Calculated properties

Calculations on Sn2Ge6Se3STe4 (space group Pm) with r²SCAN yield a computed band gap of 0.38 eV.
Calculations on a freestanding sheet of zirconium niobium sulfide Zr3NbS8 (space group R-3m) (1 ML) with DFT-LDA yield a computed band gap of 0.00 eV.
With optB88-vdW, we obtain for the (100) surface of Co5NiAl6 (space group P2/m) (18.0 Å film) a computed band gap of 0.00 eV.
With HSE, we obtain for the (0001) surface of intermetallic IrAl3 (space group P6_3/mmc) (d_slab = 11.6 Å) a computed band gap of 0.00 eV.
With HSE, we obtain for the (11-20) surface of intermetallic MgCo4Ga3 (space group R-3m) (d_slab = 4.0 Å) a computed band gap of 0.00 eV.
Calculations on the calcium lithium phosphide CaLi4P2 (space group C2/m) with CAM-B3LYP yield a computed band gap of 4.48 eV.
Calculations on the (100) surface of SrS3 (space group P-421m) (16.6 Å film) with GW (G0W0 from r²SCAN) yield a computed band gap of 3.22 eV.
Calculations on a thin film exposing the (001) face of intermetallic WPd4 (around 8 angstroms thick, outermost palladium swapped out for silver) with DFT-LDA yield a computed band gap of 0.00 eV.
With HSE, we obtain for the (110) surface of CuZn3Ga (space group Cmcm) (8.1 Å film) a computed band gap of 0.00 eV.
With r²SCAN+SOC, we obtain for a thin film exposing the (110) face of intermetallic YbIr (around 12 angstroms thick, outermost iridium swapped out for palladium) (remark: 4f levels left out) a computed band gap of 0.00 eV.
Calculations on the (10-10) surface of layered LiMoO2 (space group R-3m) (8.0 Å film) with PBEsol+DMFT yield a computed band gap of 0.00 eV.
With HSE, we obtain for HfZrN2O (space group I4mm) a computed band gap of 2.86 eV.
Calculations on a freestanding sheet of zirconium tin sulfide ZrSnS4 (space group P2_1/m) (2 monolayers) with DFT-LDA yield a computed band gap of 1.08 eV.
With GGA-PBEsol, we obtain for In3Al2GaN5As (space group Cm) a computed band gap of 0.00 eV.
Calculations on the (10-10) surface of scandium nickel gallium germanide Sc3NiGa3Ge2 (space group P-62m) (d_slab = 11.4 Å) with GGA-PBEsol yield a computed band gap of 0.00 eV.
Calculations on Sc3ZnN (space group Cmcm) with HISS yield a computed band gap of 0.00 eV.
With HISS, we obtain for the (10-10) surface of Hf2NiAsP (space group P63/mmc) (6.5 Å film) a computed band gap of 0.00 eV.
Calculations on the (11-20) surface of CuGePS (space group R3m) (d_slab = 3.7 Å) with HSE yield a computed band gap of 2.06 eV.
With r²SCAN+SOC, we obtain for the (001) surface of intermetallic Ba3AuAg3 (space group C2/m) (d_slab = 15.9 Å) a computed band gap of 0.00 eV.
With r²SCAN, we obtain for the (100) surface of rubidium manganese mercury chloride Rb2MnHgCl6 (space group Fm-3m) (d_slab = 14.4 Å) (remark: not the ground state) a computed band gap of 0.71 eV.
With HSE03, we obtain for the (010) surface of TiMoAl2 (space group Imm2) (8.4 Å film) a computed band gap of 0.00 eV.
Calculations on La2Zn6Ge3 (space group P-62m) with HSE yield a computed band gap of 0.00 eV.
With HSE06+D3(BJ), we obtain for a freestanding sheet of Sb2SSeTe (space group C2/m) (1 ML) a computed band gap of 0.87 eV.
Calculations on the (010) surface of Sc5HfN6 (space group C2/m) (14.2 Å film) with r²SCAN yield a computed band gap of 0.00 eV.
With HSE, we obtain for the (110) surface of V2Al3 (space group P4132) (9.4 Å film) a computed band gap of 0.00 eV.
Calculations on the (001) surface of scandium gold silicide ScAu2Si (space group Cmcm) (d_slab = 3.5 Å) with HSE yield a computed band gap of 0.00 eV.
With GGA-PBEsol, we obtain for the (110) surface of K2LaO6At (space group Fm-3m) (d_slab = 6.1 Å) a computed band gap of 0.96 eV.
With HISS, we obtain for the (101) surface of niobium palladium silicide Nb2PdSi2 (space group P4/mbm) (d_slab = 12.7 Å) a computed band gap of 0.00 eV.
With HSE06+D3, we obtain for a freestanding sheet of indium rhodium bromide InRhBr6 (space group C2) (2 monolayers) a computed band gap of 3.24 eV.
Calculations on intermetallic FeCo2Pt5Ni2 (space group P2/m) with HSE yield a computed band gap of 0.00 eV.
Calculations on a freestanding sheet of FePb2C6N6 (space group P-3) (2 monolayers) with HISS yield a computed band gap of 5.04 eV.
Calculations on the (110) surface of half-Heusler MnRhSb (d_slab = 4.2 Å) with HSE yield a computed band gap of 0.00 eV.